a 3-atom Pd cluster on Ir(111), lowest form found, unreacted with the surface | RPBE (remark: the same calculation in r2SCAN+rVV10 missed its lab check; this method wrongly makes the bulk metal magnetic) | energy per atom relative to the bulk metal: 0.05 eV
a 3-atom Rh cluster on Si(111), with one H on each top Si atom, lowest form found, including any reaction with the surface | r2SCAN+rVV10 (remark: this method missed its lab check; an atom lies within the surface; the lowest form lies wholly beneath the top layer; it reacts with the surface, and a lower structure may well be missing) | energy per atom relative to the bulk metal: 0.53 eV
4-atom Pd cluster on TiN(111) capped by 1 ML O occupying the N sites of the following layer, best structure from the search, no reaction with the substrate | RPBE (remark: the same calculation in r2SCAN+rVV10 missed its lab check; this method wrongly makes the bulk metal magnetic; an idealized termination) | energy per atom relative to the bulk metal: 1.47 eV
3-atom niobium nucleus on the clean monoclinic HfO2(-111) surface, best structure from the search, no reaction with the substrate | DFT (PBEsol) (remark: the same calculation in r2SCAN+rVV10 missed its lab check) | energy per atom relative to the bulk metal: 2.33 eV
adsorbed Re cluster of size n = 3 on an isolated MoS2 monolayer with a 1/16 fraction of S vacancies in its top S plane, best structure from the search, no reaction with the substrate | DFT (PBEsol) (remark: the same calculation in r2SCAN+rVV10 missed its lab check; rests on an intact structure that is metastable against reacting with the surface; the flat form isn't level) | energy per atom relative to the bulk metal: 3.20 eV | cohesive energy per atom of the adsorbed cluster, including its bonding to the surface, vs. free atoms (positive = bound): 5.58 eV
a 2-atom Zn cluster on bare β-Si3N4(0001), lowest form found, unreacted with the surface | DFT (PBEsol) (remark: the same calculation in r2SCAN+rVV10 missed its lab check; the surface is metastable, as it has a lower form; the flat form isn't level) | energy per atom relative to the bulk metal: -0.02 eV | cohesive energy per atom of the adsorbed cluster, including its bonding to the surface, vs. free atoms (positive = bound): 1.60 eV
adsorbed Nb3 cluster on the basal plane of monolayer 1T-PtSe2, best structure from the search, no reaction with the substrate | rev-vdW-DF2 (remark: the same calculation in r2SCAN+rVV10 missed its lab check; rests on an intact structure that is metastable against reacting with the surface) | energy per atom relative to the bulk metal: 2.37 eV
a 2-atom Pd cluster on bare ZrN(100), lowest form found, unreacted with the surface | RPBE (remark: the same calculation in r2SCAN+rVV10 missed its lab check; this method wrongly makes the bulk metal magnetic) | energy per atom relative to the bulk metal: 0.50 eV